Computed values

When monoclinic Na3HBrCl [P21/m] is calculated with r2SCAN+rVV10 shifted to the HSE06 gap, the n (λ = 589 nm, E at 29° to c) is 1.58, the n_b(589 nm) is 1.58 and the refractive index n at 22° from [100] (λ = 589 nm) is 1.60.
We ran r2SCAN shifted to the HSE06 gap on tetragonal NdSm3Cu2O8 [P4mm] and found that its n_⊥c (λ = 589 nm) is 2.59 and its n_c(589 nm) is 1.97.
We ran r2SCAN+rVV10 shifted to the HSE06 gap on KLaUS4 [Imma] and found that its refractive index n_a at 589 nm is 2.25, its n_b(589 nm) is 2.09 and its n_c(589 nm) is 2.14.
When Cs2TlYCl6 [P21/c] is calculated with r2SCAN shifted to the HSE06 gap + SOC, the refractive index n at 10° from [100] (λ = 589 nm) is 1.76, the n (λ = 589 nm, E at 44° to c) is 1.77 and the n_b(589 nm) is 1.77.
We ran r2SCAN+rVV10 shifted to the HSE06 gap on orthorhombic K2As3 [Fmmm] and found that its refractive index n_a at 589 nm is 2.05, its n_b(589 nm) is 1.87 and its n_c(589 nm) is 1.00.
When trigonal La2SiAt2 [P-3m1] is calculated with r2SCAN shifted to the HSE06 gap + SOC, the n_⊥c (λ = 589 nm) is 2.04 and the n_c(589 nm) is 2.94.
We ran r2SCAN shifted to the HSE06 gap on monoclinic K3NdV2O8 [P21/m] and found that its n_b(589 nm) is 1.88, its refractive index n at 25° from [100] (λ = 589 nm) is 1.89 and its n (λ = 589 nm, E at 24° to c) is 1.90.
When K3Y2PuS6 [C2/m] is calculated with r2SCAN+rVV10 shifted to the HSE06 gap, the refractive index at 589 nm for light polarized nearly perpendicular to the ab plane is 2.04, the refractive index n at 4° from [100] (λ = 589 nm) is 2.20 and the n_b(589 nm) is 2.20.
When monoclinic Rb2SrV3F12 [C2/m] is calculated with r2SCAN+U shifted to the HSE06 gap, the n (λ = 589 nm, E at 52° to c) is 0.94, the n_b(589 nm) is 1.32 and the refractive index n at 16° from [100] (λ = 589 nm) is 1.52.
We ran r2SCAN shifted to the HSE06 gap + SOC on orthorhombic sodium monouranate (Na2UO4) [Cmmm] and found that its refractive index n_a at 589 nm is 1.65, its n_b(589 nm) is 1.84 and its n_c(589 nm) is 1.93.
We ran r2SCAN shifted to the HSE06 gap on Li2TeS3 [P21/c] and found that its n (λ = 589 nm, E at 17° to c) is 2.79, its n_b(589 nm) is 3.04 and its refractive index n at 19° from [100] (λ = 589 nm) is 3.64.
We ran r2SCAN+rVV10 shifted to the HSE06 gap on orthorhombic SrLaAgS3 [Pnma] and found that its refractive index n_a at 589 nm is 2.55, its n_b(589 nm) is 2.59 and its n_c(589 nm) is 2.54.
When rhombohedral Eu2TeI2 [R-3m] is calculated with r2SCAN+rVV10 shifted to the HSE06 gap, the n_⊥c (λ = 589 nm) is 2.80 and the n_c(589 nm) is 2.34.
We ran r2SCAN+rVV10 shifted to the HSE06 gap on monoclinic NaPaBrCl4 [C2/m] and found that its refractive index n at 27° from [100] (λ = 589 nm) is 1.66, its n_b(589 nm) is 1.68 and its n (λ = 589 nm, E at 43° to c) is 1.70.
We ran r2SCAN+rVV10 shifted to the HSE06 gap on orthorhombic C10H10Br2CdN2 [Pnnm] and found that its refractive index n_a at 589 nm is 1.91, its n_b(589 nm) is 1.90 and its n_c(589 nm) is 1.65.
When monoclinic Ag2Hg3US6 [C2/m] is calculated with r2SCAN+rVV10 shifted to the HSE06 gap, the n_b(589 nm) is 3.04, the refractive index n at 51° from [100] (λ = 589 nm) is 3.22 and the n (λ = 589 nm, E at 39° to c) is 3.94.
We ran r2SCAN shifted to the HSE06 gap on monoclinic Na3AuIn3O8 [C2/m] and found that its n (λ = 589 nm, E at 29° to c) is 2.06, its refractive index at 589 nm for light polarized at 31° to b is 2.32 and its refractive index n at 23° from [100] (λ = 589 nm) is 3.22.
We ran r2SCAN shifted to the HSE06 gap on triclinic V3S5 [P1] and found that its refractive index at 589 nm for light polarized at 22° to b is 3.30, its refractive index n at 12° from [100] (λ = 589 nm) is 3.91 and its n (λ = 589 nm, E at 36° to c) is 4.15.
When Sr4CoNbO8 [Cmmm] is calculated with r2SCAN+U shifted to the HSE06 gap, the refractive index n_a at 589 nm is 2.11, the n_b(589 nm) is 2.12 and the n_c(589 nm) is 2.11.
When monoclinic Ca2(SO4)(OH)2 [C2/c] is calculated with r2SCAN shifted to the HSE06 gap, the refractive index n_a at 589 nm is 1.57, the n_b(589 nm) is 1.58 and the RI (λ = 589 nm, ⊥ ab plane) is 1.59.
We ran r2SCAN shifted to the HSE06 gap on triclinic Nb8O3(PO4)(P2O7)7 [P1] and found that its refractive index n at 34° from [100] (λ = 589 nm) is 1.52, its refractive index at 589 nm for light polarized at 5° to b is 1.66 and its refractive index at 589 nm for light polarized nearly perpendicular to the ab plane is 1.74.
We ran r2SCAN shifted to the HSE06 gap on rhombohedral CaBiGa2O6 [R3] and found that its n_⊥c (λ = 589 nm) is 2.89 and its n_c(589 nm) is 1.97.
We ran r2SCAN shifted to the HSE06 gap on Ba2LaCu2TaO8 [P4/mmm] and found that its n_⊥c (λ = 589 nm) is 2.49 and its n_c(589 nm) is 2.10.
When monoclinic CsRb(NH2)2 [Pm] is calculated with r2SCAN+rVV10 shifted to the HSE06 gap, the n_b(589 nm) is 1.64, the refractive index at 589 nm for light polarized nearly perpendicular to the ab plane is 1.67 and the refractive index n at 4° from [100] (λ = 589 nm) is 1.74.
We ran r2SCAN+rVV10 shifted to the HSE06 gap on triclinic C10H16N2O7 [P1] and found that its principal refractive index at 589 nm (axis close to the bc-plane normal) is 1.55, its refractive index at 589 nm for light polarized at 56° to b is 1.71 and its n (λ = 589 nm, E at 29° to c) is 1.76.
We ran r2SCAN shifted to the HSE06 gap + SOC on tetragonal NaTlGa2Te4 [I422] and found that its n_⊥c (λ = 589 nm) is 3.99 and its n_c(589 nm) is 4.34.
We ran r2SCAN+rVV10 shifted to the HSE06 gap on monoclinic PbIn2PaBr8 [P2/m] and found that its n (λ = 589 nm, E at 35° to c) is 1.96, its n_b(589 nm) is 2.03 and its refractive index n at 39° from [100] (λ = 589 nm) is 2.11.
We ran r2SCAN+rVV10 shifted to the HSE06 gap on In2GaAlSe6 [C2/c] and found that its n (λ = 589 nm, E at 15° to c) is 3.03, its n_b(589 nm) is 3.14 and its refractive index n at 45° from [100] (λ = 589 nm) is 3.18.
When SrSc2S4 [Cmcm] is calculated with r2SCAN shifted to the HSE06 gap, the refractive index n_a at 589 nm is 2.74, the n_b(589 nm) is 2.69 and the n_c(589 nm) is 2.73.
When orthorhombic NaMnBr2Cl [Cmcm] is calculated with r2SCAN+U+rVV10 shifted to the HSE06 gap, the refractive index n_a at 589 nm is 1.93, the n_b(589 nm) is 1.91 and the n_c(589 nm) is 1.88.
When monoclinic Rb2YGaBr6 [P21/c] is calculated with r2SCAN+rVV10 shifted to the HSE06 gap, the refractive index n at 15° from [100] (λ = 589 nm) is 1.91, the n (λ = 589 nm, E at 48° to c) is 1.93 and the n_b(589 nm) is 1.94.
When triclinic NaCmCl4 [P-1] is calculated with r2SCAN+rVV10 shifted to the HSE06 gap, the refractive index at 589 nm for light polarized at 26° to b is 1.76, the refractive index n at 44° from [100] (λ = 589 nm) is 1.78 and the n (λ = 589 nm, E at 30° to c) is 1.79.